Computed values

## Ba2LaRuO6 (P-1)
r2SCAN results
remark: not the ground state
magnetization M: 0.30 Bohr magnetons per atom

## FePd2Cu (P4/mmm), -0.75% uniaxial strain along [001]
HISS results
remark: doubtful: it relaxed to a cell whose proportions differ from the given one's by over 8%
magnetization M: 0.95 Bohr magnetons per atom

## Hf4N (No. 221)
HSE03 results
remark: without LO-TO splitting
ω_max(Γ): 480 cm-1

## Pt, ε_biax = +2.25% in the (111) plane, all other strains zero
PET-OMAD-S (machine-learned potential) results
strain energy per atom: 24.27 meV/atom
average of the two in-plane principal stresses (tension taken as positive): 11.00 GPa

## Y3AlN (No. 221)
r2SCAN results
average volume per atom: 21.7 Å3/atom

## FrPbF3 (No. 161)
PBEsol results
single-crystal elastic constant C33: 41.12 GPa
single-crystal elastic constant C44: 14.79 GPa
Poisson's ratio (Voigt–Reuss–Hill average): 0.371
longitudinal sound speed in the polycrystalline material: 2.689 km s⁻¹
transverse wave speed cT in a polycrystalline solid: 1.217 km s⁻¹
θD from the mean sound velocity: 145.1 K

## Ba10MgCd (No. 139)
r2SCAN results
Hill-averaged shear modulus GH: 5.60 GPa
Young's modulus E in the Hill approximation: 14.12 GPa
single-crystal elastic constant C11: 14.49 GPa
single-crystal elastic constant C12: 9.24 GPa
single-crystal elastic constant C13: 6.84 GPa
single-crystal elastic constant C33: 14.16 GPa

## BaInCu2 (No. 160)
WC results
formation enthalpy: -0.13 eV/atom

## HfSiO4 (No. 141), (100) plane strained biaxially by -1%
PET-MAD-S 1.6 (machine-learned potential) results
strain energy per atom: 3.933 meV/atom
average of the two in-plane principal stresses (tension taken as positive): -5.923 GPa

## Ba2CdS3 (No. 71)
HSEsol results
calculated bandgap energy: 2.63 eV

## LaLuScCu3 (I4/mmm)
PBEsol results
average volume per atom: 19.2 Å3/atom

## TaCu3 (No. 187)
r2SCAN results
resistivity–mean free path product in the basal plane: 7.300 10⁻¹⁶ Ω m²
ρλ along the c-axis: 13.39 10⁻¹⁶ Ω m²

## NbO (No. 221), uniaxial [111] strain of -0.5%
N12 results
DOS near EF (about ±0.2 eV): 0.376 states/eV per atom
strain energy per atom: 0.363 meV/atom
σ (uniaxial, tension positive): -1.585 GPa

## Ca2PdAu (No. 225)
r2SCAN results
DOS near EF (about ±0.2 eV): 0.469 states/eV per atom
Fermi velocity averaged over the Fermi surface: 6.843 10⁵ m/s
Hill-averaged shear modulus GH: 24.73 GPa
Young's modulus E in the Hill approximation: 64.94 GPa
single-crystal elastic constant C11: 87.94 GPa
single-crystal elastic constant C12: 42.74 GPa

## LiCdInSe3 (No. 8), ε_biax = +2.4% in the (001) plane, all other strains zero
PBEsol results
calculated bandgap energy: 0.98 eV

## Mg6AgGa2 (No. 189)
PET-OMat-S (machine-learned potential) results
bulk modulus K: 47 GPa